{"compound": "gaseous ZrCl(OH)2", "system": "name: chlorodihydroxozirconium", "method": "r²SCAN-D4//ωB97X-D3(BJ)", "remark": "not checked against measurements", "vertical IP [eV]": 7.07, "adiabatic ionization energy [eV]": 6.84, "vertical electron affinity (VEA) [eV]": 0.32, "adiabatic electron affinity (AEA) [eV]": 0.50, "first VDE of the corresponding monoanion [eV]": 0.92}
{"compound": "HfZrO4", "space_group": "Pc", "system": "interstitial H next to interstitial H, polar orthorhombic phase, Hf and Zr in alternate (001) planes, charge -1, spin 1/2, about C1 symmetry, nucleus: O with 1 H at 2.02 Å, 2 Hf at 2.06 to 2.07 Å and 1 Zr at 2.25 Å, 2.25 Å from the atom with the most spin", "method": "hybrid DFT (HSE06)", "remark": "this charge is never the stable one", "¹⁷O A-tensor eigenvalue of smallest magnitude [MHz]": -12.4, "¹⁷O HFC principal value A_ii (second largest in magnitude) [MHz]": -12.7, "¹⁷O principal hyperfine coupling constant (largest in magnitude) [MHz]": -22.3, "core correction A_1c to the ¹⁷O Fermi-contact hyperfine coupling [MHz]": 1.75}
{"compound": "amorphous MgSiO3", "system": "reaction Si-O + H2O → Si-OH + H-O of one molecule with one Si-O bond, at one 1.62 Å bond picked as typical, with the attacked Si bonded to 4 O, and the leaving O to 1 Si and 2 Mg at angles of 98° and 130° to the bond", "method": "r²SCAN+rVV10", "remark": "a learned potential made the glass; other bonds change too; rough, as the saddle's unstable mode wasn't resolved; the attacked bond doesn't fully break", "change in zero-point energy from the isolated gas molecule and empty glass to the transition state [eV]": 0.14}
{"compound": "c-BAs", "system": "iron substitutional on boron (Fe_B), neutral, 1 unpaired electron, 1e20 defects/cm³", "method": "HSE06 (partly with r²SCAN force constants) + T-matrix and Boltzmann transport", "remark": "the same calculation in r2SCAN missed its lab check; leaves out scattering by the defect's spin or reorientation; rough, as its spin state depends on the k-points", "κ_lat at 300 K with the defects modeled as pure mass disorder [W/m·K]": 348, "lattice thermal conductivity κ_L at 300 K including only the force-constant perturbation of the defect [W/m·K]": 78.1}
{"compound": "second transition state in the aqueous oxidation of the Si-Si bond of Si(SiH3)(OH)2-SiH3 (a cluster model of silicon) by peracetic acid", "system": "3 further explicit waters, etchant at 1 mol/L, multistep oxidation; at this point: 2 Si-O bonds form, Si-Si breaks and O-O breaks", "method": "ωB97M-V/SMD//B3LYP-D4", "Wiberg bond index (WBI) for the Si-Si bond to the departing group": 0.70, "charge of the central Si in Knizia's intrinsic atomic orbital scheme [e]": 1.14, "q_IAO(leaving Si) [e]": 0.39, "Wiberg bond order (WBO) of the forming silicon–oxygen bond": 0.05}
{"compound": "Si2H6 adsorbed on Si(100)-(2×1), with one H on each dimer atom", "system": "coverage 0.85 per nm², intact", "method": "r²SCAN+rVV10", "adsorption-induced vacuum level shift [eV]": 0.02}
{"compound": "MFM capacitor at V = 0 (film: Pca21 Hf0.5Zr0.5O2 (001), both electrodes: Pt (111))", "system": "8 cation planes thick, ordered alloy, fcc Pt strained to fit the film, abrupt single-domain model, polarization counted from cubic fluorite", "method": "PBEsol on r²SCAN+rVV10 geometries", "remark": "the same calculation in r2SCAN+rVV10 missed its lab check; the electrode is strained by up to 5.7%; an electrode reconstructed; includes any change in the interface's bonding", "ΔΦ_B for electrons (P away from electrode − P toward electrode) [eV]": -0.12}
{"compound": "clean Si(001)-2×1, with its top two layers of Ge", "system": "reaction GeH4(g) → GeH3* + H* (dissociative adsorption) at the two atoms of one dimer (bare Ge and bare Ge), 2.36 nm² cell", "method": "rev-vdW-DF2//r²SCAN+rVV10", "remark": "r2SCAN+rVV10 missed its lab check on barriers", "surface reaction barrier from the adsorbed reactant, E_act [eV]": 0.76, "transition-state energy relative to the separated reactants [eV]": 0.46, "backward reaction barrier [eV]": 1.77, "overall energy barrier (largest rise from any state to a later one) [eV]": 0.76}